r2SCAN+rVV10 gives a hexagonal Hf3Ta2Ge3(0001) slab (P63/mcm, no. 193) a work function of 3.75 eV.
r2SCAN gives a tetragonal GdCuAs2(102) slab (P4/nmm, no. 129) a work function of 3.92 eV.
r2SCAN predicts that an orthorhombic Y3HfN4(201) slab (Cmmm, no. 65) has a work function of 1.74 eV.
r2SCAN gives the (001) surface of WFeB (Pnma) a work function of 4.28 eV.
r2SCAN predicts that a tetragonal Ca2Au2Pb(111) slab (P4/mbm, no. 127) has a work function of 3.35 eV.
r2SCAN gives a tetragonal Co6GaGe(112) slab (P4/mmm, no. 123) a work function of 4.89 eV.
r2SCAN gives a tetragonal VZn2(001) slab (I4/mmm, no. 139) a work function of 4.44 eV.
r2SCAN predicts that a tetragonal Pm2YSi2(211) slab (P4/mbm, no. 127) has a work function of 3.22 eV.
r2SCAN gives the (201) surface of Hf2TiN2 (C2/m) a work function of 2.80 eV.
r2SCAN predicts that an orthorhombic HfFe2Si2(100) slab (Pbcm, no. 57) has a work function of 5.17 eV.
r2SCAN predicts that the (01-12) surface of Ti3N2 (R-3c) has a work function of 3.11 eV.
r2SCAN gives a tetragonal SrPd2Si2(112) slab (I4/mmm, no. 139) a work function of 3.67 eV.
r2SCAN gives a tetragonal Mo4FeB3(310) slab (I4/mcm, no. 140) a work function of 4.38 eV.
r2SCAN predicts that a monoclinic Ti5N2(112) slab (C2/c, no. 15) has a work function of 4.07 eV.
r2SCAN+rVV10 predicts that a hexagonal Zr5CuBi3(0001) slab (P63/mcm, no. 193) has a work function of 3.40 eV.
r2SCAN predicts that a monoclinic FeSbTe(010) slab (P21/c, no. 14) has a work function of 4.61 eV.